Simulation summary

crystal & symmetry & case & method & remark & result \\
\hline
Pt2U & Cmcm, no. 63 & - & WC & - & density of states within about 0.2 eV of the Fermi level 2.197 states/eV per atom; spin polarisation near the Fermi level 61.31 %; largest spin moment on one atom 1.082 μB \\
Mg2Hf2Ti & I4/mmm & - & AM05 & - & density of states within about 0.2 eV of the Fermi level 0.726 states/eV per atom \\
Fe4Co3Mn & I4/mmm & - & BEEF-vdW & - & density of states within about 0.2 eV of the Fermi level 0.798 states/eV per atom; spin polarisation near the Fermi level 28.20 %; largest spin moment on one atom 2.603 μB \\
WGaCl6 & F-43m & - & HSE06 & - & density of states within about 0.2 eV of the Fermi level 0.964 states/eV per atom \\
TiHf3C3N & Amm2, no. 38 & - & BEEF-vdW & - & density of states within about 0.2 eV of the Fermi level 0.198 states/eV per atom \\
Ru2FeNiAl4 & P4mm & - & GGA-PBEsol & - & density of states within about 0.2 eV of the Fermi level 0.706 states/eV per atom; spin polarisation near the Fermi level -22.07 %; shear modulus (Hill average) 109.2 GPa; Young's modulus (Hill average) 276.6 GPa; elastic constant C11 298.4 GPa; elastic constant C12 145.9 GPa \\
Al3AgMg4 & P4/mmm, no. 123 & - & vdW-DF3-opt1 & - & density of states within about 0.2 eV of the Fermi level 0.373 states/eV per atom \\
RuSrBa2S6 & I4/m, no. 87 & at 1.5 GPa & GGA-PBEsol & doubtful: the average over energy may be far from the value at the Fermi level itself, and can even change the other way & density of states within about 0.2 eV of the Fermi level 0.573 states/eV per atom \\